Simulation summary

Task: estimate the transition-state theory on r2SCAN+rVV10 result for the reaction MoO2Cl2 → MoO2Cl* + Cl* at a full inhibitor layer of aniline (bound by aniline → C6H6N* + H*; 1.7 per nm²) on clean, unfunctionalized surface of amorphous HfO2 (1.19 nm² cell, gas at 10 Pa) (remark: not checked against measurements; from a constrained structure, not a true saddle; in the adsorbed product the ligand only bridges to the surface; no saddle was found; one patch of a glass that a learned potential made; the product can fall back, so it assumes a further step that takes 1 s; with estimated vibrations).
Answer: log10 of the net rate per site in s⁻¹ at 250 °C, for this reaction in the absence of competing ones -4.9, log10 of the net rate per site in s⁻¹ at 400 °C, for this reaction in the absence of competing ones -5.5 and log10 of the net rate per site in s⁻¹ at 550 °C, for this reaction in the absence of competing ones -6.9

Q: What does r2SCAN+rVV10 give for the reaction [C2H5S]* + Ru(tmm)(CO)3 → [C2H5S]Ru(tmm)(CO)2* + CO (Ru(tmm)(CO)3 = tricarbonyl(trimethylenemethane)ruthenium) at a full inhibitor layer of diethyl sulfide (bound by Et2S → C2H5S* + C2H5*; 2.5 per nm²) on bare Ru(0001) surface (1.57 nm² cell) (remark: not checked against measurements; an unconfirmed saddle)?
A: The ΔE_TS (vs. separated reactants) is 0.42 eV and the ΔE‡ (from the adsorbed state) is 1.10 eV.

Task: estimate the rev-vdW-DF2//r2SCAN+rVV10 result for the reaction O-H* + Ta(NtBu)(NMe2)3 → O-Ta(NtBu)(NMe2)2* + HNMe2 (Ta(NtBu)(NMe2)3 = (tert-butylimido)tris(dimethylamido)tantalum) at a full inhibitor layer of (dimethylamino)trimethylsilane (bound by SiMe3(NMe2) + H* → SiC3H9* + C2H7N; 2.8 per nm²) on amorphous SiO2 surface with an OH density of 4.1 nm⁻² (1.45 nm² cell) (remark: not checked against measurements; from a constrained structure, not a true saddle; one patch of a glass that a learned potential made; the slab has a lower form).
Answer: ΔE_TS (vs. separated reactants) 1.59 eV, ΔE‡ (from the adsorbed state) 2.18 eV and change in transition-state energy due to the inhibitor (inhibited − uninhibited, most favorable site on each) 2.79 eV

Q: What does RPBE//r2SCAN+rVV10 give for the reaction O-H* + WCl5 → O-WCl4* + HCl on TiN(111), with a full layer of O in the places of the next N, and H on one O in three (0.93 nm² cell) (remark: r2SCAN+rVV10 missed its lab check on barriers; a lower path may exist; other bonds change too)?
A: The ΔE_TS (vs. separated reactants) is 1.26 eV.

Task: estimate the transition-state theory on rev-vdW-DF2//r2SCAN+rVV10 result for the reaction [C6H6N]* + ZrCl4 → Cl* + [C6H6N]ZrCl3* at a full inhibitor layer of aniline (bound by aniline → C6H6N* + ½ H2; 2.7 per nm²) on bare W(110) surface (1.48 nm² cell, gas at 10 Pa) (remark: not checked against measurements; from a constrained structure, not a true saddle; the product can fall back, so it assumes a further step that takes 1 s; with estimated vibrations).
Answer: log10 of the net rate per site in s⁻¹ at 150 °C, for this reaction in the absence of competing ones -2.2, log10 of the net rate per site in s⁻¹ at 250 °C, for this reaction in the absence of competing ones -4.4 and log10 of the net rate per site in s⁻¹ at 350 °C, for this reaction in the absence of competing ones -5.9

Q: What does optB88-vdW//r2SCAN+rVV10 give for the reaction Ru(EtCp)2 → Ru(EtCp)* + EtCp* (Ru(EtCp)2 = bis(ethylcyclopentadienyl)ruthenium) on disordered RuO2 layer on Ru(0001), with 3.8 OH per nm² (a model of ruthenium's native oxide) (1.57 nm² cell) (remark: r2SCAN+rVV10 missed its lab check on barriers; a lower path may exist; its electronic state is in doubt; one patch of a glass that a learned potential made; the saddle covers only part of the step)?
A: The ΔE‡ (from the adsorbed state) is 1.54 eV and the ΔE_TS (vs. separated reactants) is 0.23 eV.

Task: estimate the transition-state theory on optB88-vdW//r2SCAN+rVV10 result for triisobutylaluminium adsorbed on a full inhibitor layer of butanethiol (bound by BuSH → C4H9S* + ½ H2; 5.9 per nm²) on bare Mo(110) (1.54 nm² cell, gas at 10 Pa) (remark: not checked against measurements; with estimated vibrations).
Answer: log10 of the equilibrium fractional coverage by the intact molecule at 250 °C, ignoring reactions -7.1

Q: What does ωB97M-V//r2SCAN+rVV10 give for the reaction Ru(cymene)(chd·H)* + H2 → RuH(cymene)(chd·H)* + H* (with that H on an atom that held the fragment) on β-Si3N4(0001) with 6.0 OH and 6.0 NH per nm², carrying the product of O-H* + Ru(cymene)(chd) → O-Ru(cymene)(chd·H)* (1.50 nm² cell) (remark: not checked against measurements; a product has no bond to the surface, and might desorb; other bonds change too; the slab has a lower form)?
A: The energy of the adsorbed products relative to the separated reactants, with surface annealing is -0.42 eV.